Within LAK on r²SCAN geometries, an O atom (bonded to 1 In and 2 Ga; 2.94 Å from the defect) at interstitial H (charge +1; as a hydroxyl; nearest metals Ga at 2.3 Å, In at 2.7 Å, In at 2.8 Å, Ga at 2.8 Å and In at 3.0 Å) in a-InGaZnO<sub>4</sub> (remark: such values missed their lab check; a learned potential made the glass) is found to have a nuclear quadrupole coupling constant C_Q of ¹⁷O of 5.34 MHz.

Within hybrid DFT (HSE06), a pair made of N-site C and Si-site B in β-Si<sub>3</sub>N<sub>4</sub> (charge -1, spin 1/2, on the N site with 3 Si at a mean 1.73 Å, about Cs symmetry, nucleus: N with 3 Si at 1.73 to 1.75 Å, 2.95 Å from the atom with the most spin, mean of 2 alike) is found to have a net p-electron spin within the atom's projector augmented-wave sphere of 0.007 electrons.

Within RPBE//rev-vdW-DF2, an adlayer of Me-amd on Ru/Si-terminated CsCl-type RuSi(110) (1.7 nm² cell, Me-amd: N,N'-dimethylacetamidinate) (remark: not checked against measurements) is found to have an integral formation energy per adsorbate at 0.6 nm⁻² coverage, vs. CH<sub>4</sub>(g), NH<sub>3</sub>(g) and H<sub>2</sub>(g) of 5.04 eV, an integral formation energy per adsorbate at 1.2 nm⁻² coverage, vs. CH<sub>4</sub>(g), NH<sub>3</sub>(g) and H<sub>2</sub>(g) of 5.24 eV, an integral formation energy per adsorbate at 1.8 nm⁻² coverage, vs. CH<sub>4</sub>(g), NH<sub>3</sub>(g) and H<sub>2</sub>(g) of 5.31 eV, an integral formation energy per adsorbate at 2.4 nm⁻² coverage, vs. CH<sub>4</sub>(g), NH<sub>3</sub>(g) and H<sub>2</sub>(g) of 5.39 eV, an integral formation energy per adsorbate at 2.9 nm⁻² coverage, vs. CH<sub>4</sub>(g), NH<sub>3</sub>(g) and H<sub>2</sub>(g) of 5.56 eV and an integral formation energy per adsorbate at 3.5 nm⁻² coverage, vs. CH<sub>4</sub>(g), NH<sub>3</sub>(g) and H<sub>2</sub>(g) of 5.84 eV.

Within rev-vdW-DF2, Ag-doped Rh(110) (one substitutional dopant, site 4.0 Å below the surface) is found to have a perpendicular height of silver measured from the outermost atoms of the clean surface of -3.89 angstrom, an off-site relaxation distance of silver of 0.06 angstrom, an Ag–Rh NN distance of 2.71 angstrom, a Bader effective charge of Ag of 0.04 e and a greatest distance moved by a host atom of 0.09 angstrom.

The reaction O-H* + HfCl4 → O-HfCl3* + HCl at a full inhibitor layer of aniline (bound by aniline + OH* → C6H6N* + H2O; 2.3 per nm²), less one molecule per cell, on hydroxylated m-ZrO<sub>2</sub>(-111) with 4.5 bridging OH/nm² (lateral cell area: 1.33 nm²) was studied in r²SCAN+rVV10 (remark: not checked against measurements; the separated products may be too high), where its reaction energy from the separated reactants to the separated products equals -1.86 eV.

The reaction Hf(OtBu)4 → Hf(OtBu)3* + OtBu* (Hf(OtBu)4 = tetrakis(tert-butoxo)hafnium) at a full inhibitor layer of acetylacetone (enol) (bound by Hacac → C5H7O2* + ½ H2; 2.7 per nm²), less one molecule per cell, on pristine Cu(111) (lateral cell area: 1.48 nm²) was studied in r²SCAN+rVV10 (remark: an unconfirmed saddle; the inhibitors move aside, over an unknown barrier), where its reacting Hf–O bond distance at the saddle point equals 3.20 angstrom, its reacting Hf–Cu bond distance at the saddle point equals 4.73 angstrom and its reacting O–Cu bond distance at the saddle point equals 3.39 angstrom.

Within HSE06 on r²SCAN geometries, an O atom (bonded to 2 In and 1 Zn; 2.59 Å from the defect) at interstitial H (charge +1; as a hydroxyl; nearest metals Zn at 2.3 Å, Zn at 2.6 Å, In at 2.6 Å, In at 2.6 Å and Ga at 2.8 Å) in amorphous In-Ga-Zn oxide (In:Ga:Zn = 5:1:3) (remark: such values missed their lab check; a learned potential made the glass) is found to have a nuclear quadrupole coupling constant C_Q of ¹⁷O of 4.29 MHz.

One H2 molecule in H-free a-SiO_xC_y with 9 at.% C (cell composition Si<sub>42</sub>C<sub>10</sub>O<sub>64</sub>) (transition state at the bottleneck of one cell, in a ring of 6 Si, 1 C and 5 O atoms, centered 1.72 Å from the nearest atom of the unperturbed glass, shortest contact H–O 2.18 Å) was studied in r²SCAN+rVV10 (remark: the glass is a bond-switching model), where its highest harmonic normal-mode frequency of the gas species with the glass network fixed equals 4520 cm-1, its 2nd highest harmonic frequency of the guest (host atoms fixed) equals 870 cm-1, its 3rd highest harmonic vibrational wavenumber of the guest in the rigid glass equals 690 cm-1, its 4th highest harmonic frequency of the guest (host atoms fixed) equals 480 cm-1 and its 5th highest harmonic frequency of the guest (host atoms fixed) equals 330 cm-1.

Within r²SCAN+rVV10 on rev-vdW-DF2 geometries, an ordered monolayer of the thiol C2H6S (R-SH → RS* + H*, R = ethyl, H* on a surface anion) on unmodified Cu<sub>2</sub>O (111) surface (remark: this kind of calculation missed its lab check; a non-stoichiometric surface may be more stable; at one density or more, the molecules pull a cation off the surface, and may etch it; at one density or more, includes a rearrangement of the surface) is found to have a packing density with the lower energy per molecule (3.23 vs. 4.84) of 3.23 molecules/nm².

Within HISS, a vacant N site near the interface of Si<sub>3</sub>N<sub>4</sub> on both polar faces of GaN (1.4 Å inside the a-Si<sub>3</sub>N<sub>4</sub> layer, measured from interface 2 with the N-face (000-1) of GaN, site bonded to 3 Si atoms) (remark: one site in one model; shallow levels aren't counted) is found to have a preferred charge state in the p-type limit (Fermi level at the GaN VBM) of 1 e and an equilibrium charge state with E<sub>F</sub> at the conduction band edge of GaN of -1 e.

Within PW6B95-D3(BJ)//ωB97X-D3(BJ), the product complex of the gas-phase abstraction Ni(acac)2 + OH → Ni(CH3C(O)CHC(CH2)O)(acac) + H2O (quartet; acac: acetylacetonate) (remark: not checked against measurements; a ground state's spin is unsure) is found to have a H<sub>rel</sub> (298 K, separated reactants as zero) of -143.4 kJ mol⁻¹.

Within r²SCAN with semicore states, an In atom (bonded to 6 O at 2.12 to 2.42 Å) in amorphous 3:1:2 indium-gallium-zinc oxide (undefected host, quenched structure no. 6) (remark: such values missed their lab check, which had only other elements; a learned potential made the glass) is found to have a ¹¹⁵In quadrupolar coupling constant C_Q of -115 MHz.

Cl on Si's site in NbSi2 (P6222) was studied in DFT (r2SCAN), where its ΔV<sub>rel</sub>, 243-site supercell equals 3.1 Å3, its shortest defect–Nb distance equals 2.58 angstrom, its distance of the Cl defect atom from the centre of its site equals 0.06 angstrom and its Bader charge on the Cl point-defect atom equals -0.77 e.

A (101) slab of tetragonal Al-Ti compound Al<sub>3</sub>Ti (I4/mmm) (outer planes as cut: Al/Al/Ti/Al at depths of 0.0/0.9/1.8/2.6 Å, axes: 3.8 × 3.8 × 8.6 Å) was studied in rev-vdW-DF2 (remark: not checked against measurements), where its work function equals 4.13 eV.

Within collision-limit rate theory on ωB97M-V//ωB97X-D3(BJ), the gas-phase formation of ScBr<sub>2</sub>I and HBr from ScBr<sub>3</sub> and HI by protonolysis (remark: this method missed its lab check on rates; no saddle was found, and the real rate may be far lower) is found to have a log10 of the upper-bound bimolecular rate constant in cm³/(molecule·s) at 100 °C (high-pressure limit) of -11.1, a log10 of the upper-bound bimolecular rate constant in cm³/(molecule·s) at 200 °C (high-pressure limit) of -10.7, a log10 of the upper-bound bimolecular rate constant in cm³/(molecule·s) at 300 °C (high-pressure limit) of -10.4 and a log10 of the upper-bound bimolecular rate constant in cm³/(molecule·s) at 400 °C (high-pressure limit) of -10.2.

MoO(OH)* → MoO* + OH* on Si-terminated tetragonal MoSi<sub>2</sub>(112) was studied in optB88-vdW//rev-vdW-DF2 (remark: this method puts whole depositions too far uphill), where its reaction energy with each species adsorbed separately equals -0.29 eV.

A W interstitial defect in B-Ta<sub>2</sub>O<sub>5</sub> was studied in hybrid DFT (HSE06) (remark: a lower state may be missing; spin-orbit coupling matters here, and is left out; less sure for a partly filled d or f shell; the host's gap is unsure; this method missed its lab check), where its (4+/5+) transition level above the valence band equals 3.00 eV, its (4+/5+) transition level below the conduction band equals 1.76 eV, its (2+/4+) transition level above the valence band equals 3.27 eV and its (2+/4+) transition level below the conduction band equals 1.49 eV.

Within ωB97X-D3(BJ), the reactant-side complex (gas-phase protolysis, Al(CH<sub>3</sub>)<sub>2</sub>Cl + H<sub>2</sub>O<sub>2</sub> → Al(CH<sub>3</sub>)<sub>2</sub>(OOH) + HCl) (spin multiplicity 1) is found to have a relative entropy at 298 K and 1 bar (vs. separated reactants) of -164.7 J/(mol K) and a Hirshfeld group charge Q of the atoms originating from the first reactant of -0.20 e.

Within DFT (r2SCAN), an O atom (bonded to 3 Ga; 3.47 Å from the defect) at an O vacancy (charge +2; the missing O was bonded to 3 Ga; nearest metals Ga at 2.2 Å, Ga at 2.4 Å, Ga at 2.7 Å, Ga at 3.4 Å and Ga at 3.5 Å) in amorphous Ga2O3 (remark: such values missed their lab check; a learned potential made the glass) is found to have a nuclear quadrupole coupling constant C_Q of ¹⁷O of 6.15 MHz and a quadrupole asymmetry parameter η of 0.13.

a cluster of 5 Pt atoms on the bare TaC(100) surface (lowest-energy structure found, unreacted with the surface) was studied in DFT (PBEsol) (remark: the same calculation in r2SCAN+rVV10 missed its lab check; a larger cell may hold a lower, longer shape), where its cluster binding energy per atom vs. separated adatoms on the surface (positive = bound) equals 0.61 eV, its ΔE for detaching one adatom to infinite separation on the surface equals 0.87 eV, its energy per atom relative to the bulk metal equals 0.41 eV and its splitting energy into 3-atom + 2-atom adsorbed clusters equals 0.76 eV.

O vacancy near the amorphous SiO<sub>2</sub>/amorphous InGaZnO<sub>4</sub> interface (model 2) (5.4 Å into the amorphous SiO2 from interface 1, total charge 0, reaction: Si-Si + H2O → Si-OH + H-Si) was studied in DFT (r2SCAN) (remark: one path at one site in one model; may include a change elsewhere in the stack; only H's modes are counted; not checked against measurements), where its ΔE<sub>ZPE</sub>‡ (forward, H) equals -0.158 eV, its zero-point correction to the forward migration or reaction barrier for ²H equals -0.112 eV, its zero-point shift of the backward barrier, protium equals -0.102 eV, its zero-point energy correction to the reverse barrier for deuterium equals -0.072 eV, its ΔZPE of reaction for H equals -0.056 eV and its reaction-energy shift from zero-point motion for ²H equals -0.040 eV.

Within DFT (r2SCAN), an O atom (bonded to 3 In and 1 Ga at 1.85 to 2.35 Å) in amorphous indium-gallium oxide (3:1 In:Ga) (undefected host, quenched structure no. 1) (remark: such values missed their lab check; a learned potential made the glass) is found to have a nuclear quadrupole coupling constant C_Q of ¹⁷O of -3.24 MHz and a quadrupole asymmetry parameter η of 0.60.

Sn-site Si in rutile SnO<sub>2</sub> was studied in r²SCAN with HSE06 band edges + a polaron self-interaction correction (remark: such peaks were too low in GaN), where its photoluminescence peak energy for radiative recombination of a conduction-band electron with the defect in charge state +1 equals 1.13 eV.

Within DFT (LDA), In-substituted AlN in the rocksalt structure (In cation-site fraction 16.7%) (stress-free, Al<sub>40</sub>In<sub>8</sub>N<sub>48</sub> SQS supercell, one configuration) (remark: the same calculation in r2SCAN+rVV10 missed its lab check) is found to have a total energy difference with respect to the wurtzite phase of 368.5 meV per formula unit.